Simulation summary

gas-phase dissociation Sb(OH)(OiPr)2⁺ → Sb(OH)(OiPr)⁺ + OiPr / ωB97M-V//ωB97X-D3(BJ) (remark: not checked against measurements) / ΔE of dissociation at 0 K: 1.45 eV
gas-phase dissociation Mo(CO)5(NMe3)⁺ → Mo(CO)5⁺ + NMe3 / ωB97M-V//ωB97X-D3(BJ) (remark: not checked against measurements; far from the other functionals) / ΔE of dissociation at 0 K: 2.12 eV
the gas-phase dissociation AsCl2(NiPr2)⁻ → AsCl2 + NiPr2⁻ / ωB97M-V//ωB97X-D3(BJ) (remark: not checked against measurements) / ΔE of dissociation at 0 K: 3.12 eV
gas-phase dissociation CoCp(CO)(OH2)⁻ (in loosely held pieces) → Co(CO)(OH2)⁻ + Cp / ωB97M-V//ωB97X-D3(BJ) (remark: not checked against measurements; spin-contaminated; a ground state's spin is unsure) / ΔE of dissociation at 0 K: 3.81 eV
the gas-phase dissociation GaMe2(hmds)⁻ → GaMe(hmds)⁻ + CH3, hmds: bis(trimethylsilyl)amido / ωB97M-V//ωB97X-D3(BJ) (remark: not checked against measurements) / ΔE of dissociation at 0 K: 1.77 eV
gas-phase dissociation NiH(dmamp)⁺ → NiH + dmamp⁺ (rearranged), dmamp: 1-dimethylamino-2-methyl-2-propoxo / ωB97M-V//ωB97X-D3(BJ) (remark: not checked against measurements) / ΔE of dissociation at 0 K: 0.32 eV
the gas-phase dissociation WOCl4(thf)⁺ → WOCl4 + THF⁺, thf: tetrahydrofuran / ωB97M-V//ωB97X-D3(BJ) (remark: not checked against measurements) / ΔE of dissociation at 0 K: 0.59 eV
gas-phase dissociation Sb(SiMe3)Cl2⁺ → Sb(SiMe3)Cl⁺ (rearranged) + Cl / ωB97M-V//ωB97X-D3(BJ) (remark: not checked against measurements) / ΔE of dissociation at 0 K: 2.53 eV
the gas-phase dissociation La(OH)(OEt)2⁺ → La(OH)(OEt) + OEt⁺ (rearranged) / ωB97M-V//ωB97X-D3(BJ) (remark: not checked against measurements) / ΔE of dissociation at 0 K: 2.74 eV
gas-phase dissociation of the loosely bound Cr(CO)5(PH3)⁻ complex into Cr(CO)5⁻ and PH3 / ωB97M-V//ωB97X-D3(BJ) (remark: not checked against measurements; the double hybrid and the other functionals disagree) / ΔE of dissociation at 0 K: 0.13 eV
gas-phase dissociation BH(NMe2)2⁺ → BH(NMe2) + NMe2⁺ (rearranged) / ωB97M-V//ωB97X-D3(BJ) (remark: not checked against measurements) / ΔE of dissociation at 0 K: 2.90 eV
the gas-phase dissociation SnF(hmds)⁻ → SnF⁻ + hmds, hmds: bis(trimethylsilyl)amido / ωB97M-V//ωB97X-D3(BJ) (remark: not checked against measurements) / ΔE of dissociation at 0 K: 3.58 eV
PH2⁺ + NiPr2 dissociation channel of isolated PH2(NiPr2)⁺ / ωB97M-V//ωB97X-D3(BJ) (remark: not checked against measurements; the ion is at best metastable) / ΔE of dissociation at 0 K: 4.99 eV
gas-phase dissociation of the loosely bound Ru(C2H4)(CO)4⁻ complex into Ru(C2H4)(CO)3⁻ and CO / ωB97M-V//ωB97X-D3(BJ) (remark: not checked against measurements) / ΔE of dissociation at 0 K: 0.44 eV
gas-phase dissociation MoCl5(py)⁻ → MoCl4(py) + Cl⁻, py: pyridine / ωB97M-V//ωB97X-D3(BJ) (remark: not checked against measurements; far from the other functionals) / ΔE of dissociation at 0 K: 2.11 eV
the gas-phase dissociation CoCp(C2Me2)(CO)⁺ → CoCp(CO) + MeC≡CMe⁺, C2Me2: 2-butyne / ωB97M-V//ωB97X-D3(BJ) (remark: not checked against measurements; the double hybrid and the other functionals disagree) / ΔE of dissociation at 0 K: 3.75 eV
gas-phase dissociation LaH(iPr)2⁺ → LaH(iPr) + iPr⁺ / ωB97M-V//ωB97X-D3(BJ) (remark: not checked against measurements) / ΔE of dissociation at 0 K: 3.38 eV
the gas-phase dissociation AsH(OiPr)2⁻ → As(OiPr)2 + H⁻ / ωB97M-V//ωB97X-D3(BJ) (remark: not checked against measurements) / ΔE of dissociation at 0 K: 2.19 eV
gas-phase dissociation Fe(chd)(CO)3⁻ (rearranged) → Fe(CO)3⁻ + chd, chd: 1,3-cyclohexadiene / ωB97M-V//ωB97X-D3(BJ) (remark: not checked against measurements; the double hybrid and the other functionals disagree; a ground state's spin is unsure) / ΔE of dissociation at 0 K: 1.62 eV
gas-phase dissociation ScH(NEtMe)2⁺ (rearranged) → ScH(NEtMe)⁺ + NEtMe / ωB97M-V//ωB97X-D3(BJ) (remark: not checked against measurements) / ΔE of dissociation at 0 K: 2.19 eV
gas-phase dissociation VO(OEt)3⁺ → V(OEt)3⁺ + O / ωB97M-V//ωB97X-D3(BJ) (remark: not checked against measurements) / ΔE of dissociation at 0 K: 3.18 eV
gas-phase dissociation YH(NEtMe)2⁺ (rearranged) → YH(NEtMe)⁺ (rearranged) + NEtMe / ωB97M-V//ωB97X-D3(BJ) (remark: not checked against measurements) / ΔE of dissociation at 0 K: 2.07 eV
gas-phase dissociation Mg(OH)(hfac)⁺ → Mg(OH)⁺ + hfac, hfac: hexafluoroacetylacetonato / ωB97M-V//ωB97X-D3(BJ) (remark: not checked against measurements) / ΔE of dissociation at 0 K: 2.91 eV
gas-phase dissociation Cr(CO)4(PMe3)⁻ → Cr(CO)4⁻ + PMe3 / ωB97M-V//ωB97X-D3(BJ) (remark: not checked against measurements) / ΔE of dissociation at 0 K: 1.65 eV
gas-phase dissociation Ga(dmae)⁺ → Ga + dmae⁺ (rearranged), dmae: 2-dimethylaminoethoxo / ωB97M-V//ωB97X-D3(BJ) (remark: not checked against measurements) / ΔE of dissociation at 0 K: 1.49 eV
gas-phase dissociation GaMe2(hmds)⁺ → GaMe(hmds)⁺ + CH3, hmds: bis(trimethylsilyl)amido / ωB97M-V//ωB97X-D3(BJ) (remark: not checked against measurements) / ΔE of dissociation at 0 K: 1.02 eV
gas-phase dissociation Y(NEtMe)2(OH)⁺ (rearranged) → Y(NEtMe)2⁺ (rearranged) + OH / ωB97M-V//ωB97X-D3(BJ) (remark: not checked against measurements) / ΔE of dissociation at 0 K: 3.58 eV
gas-phase dissociation PtCl2(cod)⁺ → PtCl(cod)⁺ + Cl, cod: 1,5-cyclooctadiene / ωB97M-V//ωB97X-D3(BJ) (remark: not checked against measurements) / ΔE of dissociation at 0 K: 1.54 eV